DFT results

Formula & Symmetry & System & Method & Remark & Work function [eV] \\
\hline
Sn3HfTe8 & - & two-dimensional (2D) nanosheet & r2SCAN & - & 5.48 \\
TiTaNbMo3 & Cmm2 & (010) surface, 4.5 Å film & r2SCAN+rVV10 & - & 4.67 \\
tetragonal ordered Hf0.4Zr0.2Ti0.4N & I4/mmm & (110) slab, 4.4 Å film & PW91 & - & 1.98 \\
orthorhombic TiHf2C3 & Immm & (001) slab, 14.3 Å film & PBE & - & 2.98 \\
tetragonal Ru2LaSi2 & I4/mmm & (100) slab, 6.3 Å film & PBEsol & - & 4.15 \\
trigonal Ni2PtSi6 & P-3m1 & (11-20) slab, 3.9 Å film & PBE & - & 4.57 \\
MnP-type CrP & - & (100) slab, 5.3 Å film & PBE & doubtful & 4.96 \\
Hf6Ta2TeSSe14 & - & sheet & PBEsol & - & 5.09 \\
ReMoS4 & - & two-dimensional (2D) nanosheet, under +1.6% of biaxial strain in its plane & WC & - & 4.47 \\
CuAu & - & slab cut parallel to the (110) plane, about 10 Å thick & PBE & - & 4.81 \\
Cu3Au-type MnNi3 & - & (111) slab, 6.1 Å film & PBEsol & - & 4.96 \\
trigonal SnSTe & P3m1 & two-dimensional (2D) nanosheet, 4 layers & r2SCAN+D3(BJ) & - & 5.59 \\
C3Si5 & R3m & (11-20) surface, 7.9 Å film & r2SCAN & - & 4.83 \\
Ni2Co2Fe & - & slab cut parallel to the (100) plane, about 11 Å thick (on the ordered crystal's own axes) & PBEsol & - & 4.74 \\
orthorhombic PdSi & - & (100) slab, 8.3 Å film & PBE & - & 4.74 \\
orthorhombic NiZrSi2 & Pmn2_1 & (100) slab, 7.7 Å film & LDA & - & 4.28 \\